{"formula": "HfNb2CN2", "sg": "I4mm", "xc": "DFT (r2SCAN)", "mean density of states in a window of roughly ±0.2 eV centred on E_F [states/eV per atom]": 0.284}
{"formula": "Mg-Sn compound MgSn5", "sg": "P-62m", "case": "(10-10)-oriented surface, 14.8 Å thick film", "xc": "hybrid DFT (HSE06)", "remark": "doubtful", "mean density of states in a window of roughly ±0.2 eV centred on E_F [states/eV per atom]": 0.390}
{"formula": "Fe-Ga compound Fe2Ga3", "sg": "P-3m1", "case": "(0001)-oriented surface, 19.5 Å thick film", "xc": "optB86b-vdW", "mean density of states in a window of roughly ±0.2 eV centred on E_F [states/eV per atom]": 0.655, "degree of spin polarisation around E_F [%]": -23.91, "maximum atom-resolved spin moment [Bohr magnetons]": 2.269}
{"formula": "strontium manganese silicide (SrMnSi)", "case": "(100)-oriented film, ≈10-Å-thick layer, indices in the ordered crystal's lattice basis", "xc": "DFT (r2SCAN)", "mean density of states in a window of roughly ±0.2 eV centred on E_F [states/eV per atom]": 0.509, "degree of spin polarisation around E_F [%]": -9.94, "maximum atom-resolved spin moment [Bohr magnetons]": 2.975}
{"formula": "magnesium platinum silicide (MgPt2Si2)", "sg": "C2/m", "case": "(010)-oriented surface, 10.3 Å thick film", "xc": "r2SCAN+SOC", "mean density of states in a window of roughly ±0.2 eV centred on E_F [states/eV per atom]": 0.379}
{"formula": "rhodium nickel selenide (RhNi3Se8)", "sg": "P-3m1", "case": "freestanding sheet, 1L", "xc": "r2SCAN+rVV10", "mean density of states in a window of roughly ±0.2 eV centred on E_F [states/eV per atom]": 0.358}
{"formula": "iron cobalt silicide (Fe2Co5Si)", "sg": "Pbam", "case": "(100)-oriented surface, 12.0 Å thick film", "xc": "DFT (r2SCAN)", "mean density of states in a window of roughly ±0.2 eV centred on E_F [states/eV per atom]": 0.577, "degree of spin polarisation around E_F [%]": -41.16, "maximum atom-resolved spin moment [Bohr magnetons]": 3.219}
{"formula": "Ta-Rh-Pt compound Ta6RhPt5", "sg": "Immm", "case": "(001)-oriented surface, 5.9 Å thick film", "xc": "hybrid DFT (HSE06)", "mean density of states in a window of roughly ±0.2 eV centred on E_F [states/eV per atom]": 0.592}
{"formula": "Fe3Pt", "sg": "R-3m", "xc": "hybrid DFT (HSE06)", "mean density of states in a window of roughly ±0.2 eV centred on E_F [states/eV per atom]": 0.386, "degree of spin polarisation around E_F [%]": -38.79, "maximum atom-resolved spin moment [Bohr magnetons]": 3.209, "experiment": "Fe3Pt (ordered fcc, Pm-3m): ordered moment = 2.7 μB (for Fe)"}
{"formula": "LaPd4Ge2", "sg": "P42/mnm", "case": "(001) surface, 5.9 Å film", "xc": "DFT-PBEsol", "mean density of states in a window of roughly ±0.2 eV centred on E_F [states/eV per atom]": 0.770}
{"formula": "MnP-type FeAs", "xc": "DFT-PBEsol", "remark": "not the ground state", "mean density of states in a window of roughly ±0.2 eV centred on E_F [states/eV per atom]": 0.748, "degree of spin polarisation around E_F [%]": -64.16, "maximum atom-resolved spin moment [Bohr magnetons]": 0.511, "experiment": "ordered moment = 0.5 μB (MnP type, for Fe, double-helical magnetic order)"}
{"formula": "RhNi3", "sg": "Pmmn", "case": "(100) surface, 8.2 Å film", "xc": "DFT (r2SCAN)", "mean density of states in a window of roughly ±0.2 eV centred on E_F [states/eV per atom]": 1.176, "degree of spin polarisation around E_F [%]": -75.25, "maximum atom-resolved spin moment [Bohr magnetons]": 0.994}